First-principles data

Calculations on Os on Cd's site in zinc-blende CdTe in F-43m (net spin 1 μB at charge +1 and 2 μB at charge 0) with HSE06 + one-dimensional multiphonon theory (remark: the spin is unsure; from an extrapolated curve; other routes probably dominate; such values missed their lab check badly, and real capture can be far faster) yield a direct NMP hole capture cross section, 450 K, charge state 0 of 2.3e-20 cm², a direct multiphonon rate coefficient for hole capture at T = 300 K into the defect with initial charge q = 0 of 1.2e-15 cm³/s and a local Arrhenius activation energy of the cross-section for capturing a hole at charge 0, near 300 K of 0.39 eV.